Computed values

compound	space group	system	theory	remark	result
rutile SnO2	P4_2/mnm, #136	(100) biaxial strain, ε = +3%	WC	-	elastic strain energy 15.22 meV per atom; average in-plane normal stress (+ tensile, − compressive) 6.405 GPa
triclinic C7H11NO5	P-1, #2	uniaxial strain ∥ [010]: +1%	rVV10	-	elastic strain energy 0.023 meV per atom; σ (uniaxial, tension positive) 0.136 GPa
monoclinic PbCd3S4	Pm, #6	-	LAK	-	heat of formation -0.8 eV atom⁻¹
monoclinic Ti2CoSb	P2_1/m, #11	-	r²SCAN	-	calculated E_gap 0.0 eV
tetragonal CaAg6Ge2	P4/mmm, #123	(001) biaxial strain, ε = -2%	HSE	doubtful	elastic strain energy 4.568 meV per atom
Ge7Se6Te	C2/m	-	r²SCANh	-	calculated E_gap 0.4 eV
half-Heusler URhSb	-	-	BEEF-vdW	-	atomic volume 24 Å³ per atom
rhombohedral La2ScNi9	R-3m, #166	at the lattice parameters of La2YNi9	SOGGA	-	density of states within about 0.4 eV of the Fermi energy 1.047 states/eV per atom
monoclinic Al2TaC2	C2/c, #15	-	HSE12s	-	density of states within about 0.4 eV of the Fermi energy 0.220 states/eV per atom
rhombohedral ZnAl4As4S	R3m, #160	-	DFT-LDA	-	m_e* 0.15 mₑ
rhombohedral Sr2AgO2I	R-3m, #166	-	HSE	-	calculated minimum direct energy gap 3.842 eV; direction-averaged hole mass m_h (harmonic mean) 0.652 mₑ; median photon energy of the optical transitions 7.894 eV
monoclinic NbAl6	C2/m, #12	-	r²SCAN	-	density of states within about 0.2 eV of the Fermi energy 0.457 states/eV per atom